* Al6 Cu2 Ni1 Pt1 in #8: GGA-PBEsol (remark: without LO-TO splitting) highest optical phonon frequency at Γ 407 cm⁻¹
* Ac1 Cs1 S2 in #166, P substituting for S (P(S)), 1 in 14: DD-r2SCANH theoretical E_LUMO − E_HOMO 2.248 eV, net spin magnetization integrated over the cell 1 Bohr magnetons, maximum local spin moment 0.685 Bohr magnetons